According to hybrid DFT (HSE06), the As_Si–C_Si complex in α-quartz silica (charge 0, spin 1/2, about C1 symmetry, nucleus: O with 1 C at 1.38 Å and 1 As at 1.90 Å, 1.9 Å from the atom with the most spin) (remark: this charge is never the stable one) has a principal component of A(¹⁷O) with the smallest absolute value of -47.8 MHz, an intermediate-magnitude principal value of the ¹⁷O hyperfine tensor of -48.5 MHz, a largest-magnitude principal value of the ¹⁷O hyperfine tensor of -195 MHz and a core-polarisation term of the isotropic ¹⁷O HFCC of 39.9 MHz.
According to hybrid DFT (HSE06), the Nᵢ–Nᵢ complex in m-hafnium oxide (charge +1, spin 1/2, about C1 symmetry, nucleus: O with 1 N at 1.38 Å and 3 Hf at 2.12 to 2.52 Å, 1.38 Å from the atom with the most spin) (remark: this charge is never the stable one) has a principal component of A(¹⁷O) with the smallest absolute value of 9.27 MHz, an intermediate-magnitude principal value of the ¹⁷O hyperfine tensor of 12.6 MHz, a largest-magnitude principal value of the ¹⁷O hyperfine tensor of -54.4 MHz and a core-polarisation term of the isotropic ¹⁷O HFCC of 16.2 MHz.
According to hybrid DFT (HSE06), As_O in sapphire (alumina) (charge 0, spin 1/2, about C2 symmetry, nucleus: O with 4 Al at 1.80 to 2.17 Å, 2.82 Å from the atom with the most spin, mean of 2 alike) has a principal component of A(¹⁷O) with the smallest absolute value of -6.15 MHz, an intermediate-magnitude principal value of the ¹⁷O hyperfine tensor of -6.39 MHz, a largest-magnitude principal value of the ¹⁷O hyperfine tensor of -12.6 MHz and a core-polarisation term of the isotropic ¹⁷O HFCC of 1.24 MHz.
According to hybrid DFT (HSE06), interstitial O in β-Ga2O3 (C2/m) (charge +1, spin 1/2, about C1 symmetry, nucleus: O with 3 Ga at 1.84 to 1.96 Å, 2.44 Å from the atom with the most spin) has a principal component of A(¹⁷O) with the smallest absolute value of -0.10 MHz, an intermediate-magnitude principal value of the ¹⁷O hyperfine tensor of -0.23 MHz, a largest-magnitude principal value of the ¹⁷O hyperfine tensor of -7.52 MHz and a core-polarisation term of the isotropic ¹⁷O HFCC of 1.65 MHz.
According to hybrid DFT (HSE06), V_O in zinc oxide (charge +1, spin 1/2, about C3v symmetry, nucleus: O with 4 Zn at 1.94 to 1.99 Å, 1.94 Å from the atom with the most spin, mean of 3 alike) (remark: this charge is never the stable one) has a principal component of A(¹⁷O) with the smallest absolute value of -13.7 MHz, an intermediate-magnitude principal value of the ¹⁷O hyperfine tensor of -13.8 MHz, a largest-magnitude principal value of the ¹⁷O hyperfine tensor of -25.6 MHz and a core-polarisation term of the isotropic ¹⁷O HFCC of 2.95 MHz.
According to hybrid DFT (HSE06), V_Si in zircon-type ZrSiO₄ (charge -1, spin 1/2, about C1 symmetry, nucleus: O with 2 Zr at 1.95 to 1.96 Å, 2.52 Å from the atom with the most spin) (remark: the state is in doubt) has a principal component of A(¹⁷O) with the smallest absolute value of -10.5 MHz, an intermediate-magnitude principal value of the ¹⁷O hyperfine tensor of -10.6 MHz, a largest-magnitude principal value of the ¹⁷O hyperfine tensor of -24.7 MHz and a core-polarisation term of the isotropic ¹⁷O HFCC of 3.57 MHz.
According to hybrid DFT (HSE06), the Li_Zn–N_O complex in IGZO (#10) (Ga and Zn ordered in rows, charge -1, spin 1/2, on the O site with 2 Ga and 2 Zn at a mean 2.03 Å, about Cs symmetry, nucleus: O with 1 Ga at 2.00 Å and 3 In at 2.19 to 2.21 Å, 2.79 Å from the atom with the most spin, mean of 2 alike) has a principal component of A(¹⁷O) with the smallest absolute value of -3.70 MHz, an intermediate-magnitude principal value of the ¹⁷O hyperfine tensor of -3.94 MHz, a largest-magnitude principal value of the ¹⁷O hyperfine tensor of -16.3 MHz and a core-polarisation term of the isotropic ¹⁷O HFCC of 3.11 MHz.
At the hybrid DFT (HSE06) level, V_In in bixbyite indium oxide (#206) (charge -2, spin 1/2, on the In site with 6 O at a mean 2.19 Å, about C1 symmetry, nucleus: O with 3 In at 2.20 to 2.28 Å, with the most spin) (remark: this charge is never the stable one) shows a principal component of A(¹⁷O) with the smallest absolute value of 74.5 MHz, an intermediate-magnitude principal value of the ¹⁷O hyperfine tensor of 75.4 MHz, a largest-magnitude principal value of the ¹⁷O hyperfine tensor of -300 MHz and a core-polarisation term of the isotropic ¹⁷O HFCC of 109 MHz.
According to hybrid DFT (HSE06), W_Ti in rutile (titanium dioxide) (charge +1, spin 1/2, about D2h symmetry, nucleus: O with 3 Ti at 1.94 to 1.96 Å, 5.44 Å from the atom with the most spin, mean of 4 alike) has a principal component of A(¹⁷O) with the smallest absolute value of -2.27 MHz, an intermediate-magnitude principal value of the ¹⁷O hyperfine tensor of -2.51 MHz, a largest-magnitude principal value of the ¹⁷O hyperfine tensor of -2.64 MHz and a core-polarisation term of the isotropic ¹⁷O HFCC of -0.30 MHz.